First-principles data

HSE12s predicts that orthorhombic Sr5Ag2Zn (Fmmm) has an electronic density of states near the Fermi level (within about 0.4 eV) of 0.695 states/eV per atom.